According to RPBE//r²SCAN+rVV10, initially clean Ag(111) after adsorption of 10.4 N atoms per nm² (0.86 nm² surface cell) (remark: a rebuilt layer, which a real surface needn't reach; r2SCAN+rVV10 missed its lab check on level shifts) has a vacuum level relative to the Fermi level of 5.66 eV and a change in work function from the unmodified surface of 1.40 eV.

According to DFT (r2SCAN), a freestanding [100]-oriented nanowire, 1.65 nm in diameter, of NbAs in I41md, #109 (42-atom Nb21As21 repeat unit) (remark: this method missed its lab check on elements' work functions; partly reconstructed from the ideal cut; magnetic here, unlike the bulk, perhaps spuriously) has a workfunction ϕ of 4.01 eV.

At the DFT (r2SCAN) level, a freestanding 1.17 nm (110) film of Nb in Im-3m, #229 (slab of 5 atomic layers, ordered O adlayer (6.4 atoms/nm²) on the top surface) (remark: this method missed its lab check on elements' work functions) shows a WF (avg. of top and bottom faces) of 4.68 eV.

According to rev-vdW-DF2, AlCl overlayer on Rh(100) (surface cell area 1.16 nm²) (remark: a forced packing, past saturation) has an eΦ at an adsorbate coverage of 13.8 per nm² of 5.45 eV and an average Bader charge per adsorbate at a coverage of 13.8 nm⁻² of 1.37 e.

According to rev-vdW-DF2//r²SCAN+rVV10, initially bare Ir(100), after adsorbing 6.8 N per nm² (1.18 nm² cell) (remark: r2SCAN+rVV10 missed its lab check on level shifts) has a vacuum level relative to the Fermi level of 5.78 eV and a change in work function from the unmodified surface of -0.02 eV.